Computed values

Q: What does LAK give for elemental gallium [Cmcm, no. 63] (DFT-r2SCAN optimised structure, a0 < c0 < b0) (remark: the lattice has imaginary phonons at 295 K in one or more functionals)?
A: The Sharvin conductance per unit area through the (111) plane is 1.05 ×10¹⁵ S/m².

Q: What does r²SCAN+rVV10 give for a freestanding (100)-oriented HfO2 thin film 6 cation layers thick, cut from the ferroelectric orthorhombic Pca2_1 phase (polar axis along c, in-plane lattice parameters relaxed, areas refer to the as-cut cell, clean surfaces) (remark: not checked against measurements; the film left that phase as it relaxed, and what it became depends on the search)?
A: The surface excess energy per unit area relative to the parent crystal, averaged over both sides is 1.538 J m-2, the ΔE vs. bulk monoclinic (P21/c) is 449.1 meV per cation and the magnitude of the vacuum potential step across the slab is 0.00 eV.

Task: estimate the r²SCAN+rVV10 result for the reaction Al(CH3)3(g) → Al(CH3)2* + CH3* (dissociative adsorption; Al(CH3)2 goes to the P atom and CH3 to the In atom) at two bonded surface atoms (bare In and bare P) on pristine (110) facet of InP (simulation cell of area 1.47 nm²) (remark: so low a frequency is only rough).
Answer: lower bound on the imaginary frequency of the transition state 60 1/cm

Q: What does r2SCAN give for Si at the fcc Cu Σ17(410)[001] symmetric tilt grain boundary (areal solute density 1/0.79 nm⁻²) (remark: not checked against measurements)?
A: The free-surface segregation energy, ΔE_seg^FS, relative to substitutional solute in bulk Cu, with the solute where cleavage leaves it (negative = segregation favored) is -0.33 eV.

Task: estimate the B2GP-PLYP-D3(BJ)//ωB97X-D3(BJ) result for the gas-phase dissociative electron attachment e⁻ + Te(iPr)Cl → Te(iPr) + Cl⁻ (remark: not checked against measurements; a structure keeps a stray imaginary mode).
Answer: minimum energy thermochemically required for the reaction at 0 K -0.88 eV

Q: What does HSE06 give for a Mg_Zr center in ordered Hf0.5Zr0.5O2 [P21, no. 4] (atomically ordered alloy) (remark: the host's gap may be too narrow)?
A: The E(0/-2) - E_VBM is 1.39 eV and the E_CBM - E(0/-2) is 4.35 eV.

Q: What does PBEsol on HSE06 geometries give for interstitial H (charge -1; 2.2 Å into the amorphous Al2O3 from the interface; nearest its centre are H at 0.0 Å, Al at 1.7 Å and Al at 1.9 Å) in a stack of non-crystalline Al2O3 layer over a non-crystalline SiO2 underlayer (remark: atoms' shifts narrowly missed their lab check; one small model of the interface; includes a wider rearrangement of the stack)?
A: The initial-state Si 2p BE with the defect minus that without it, for one atom 3.2 Å from the defect center is -0.22 eV, the defect-induced ΔEB(O 1s) (initial state, one atom 3.4 Å from the defect center, lower of 2 distinct values there) is -0.40 eV, the initial-state O 1s core-electron binding energy shift (ΔCEBE) induced by the defect on one atom lying 3.4 Å from its centre, the higher in value of 2 classes at that radius is -0.30 eV and the initial-state Al 2p BE with the defect minus that without it, for one atom 3.5 Å from the defect center is -0.61 eV.

Q: What does ωB97M-V/SMD//B3LYP-D4 give for the wet-etch step in which aqueous OH⁻ breaks the Zr-O bond of the ZrO2 cluster model ZrF3-OZr(OH)3 (1 M etchant, +3 explicit H2O, hydrolytic cleavage) (remark: this method missed its lab check; the change with temperature is unreliable; the metal has fewer neighbors than in many solids, so may react far more easily than its film; the metal may hold too few waters; ωB97M-V's barriers on metals are below measured ones; forms with a further bridge, which can be much lower, were left out)?
A: The ΔG‡(80 °C, largest rise from reactants or any earlier minimum) is 63.3 kJ/mol and the log10 of the Eyring rate constant per bond (s⁻¹) at 80 °C and 1 M etchant is 3.5.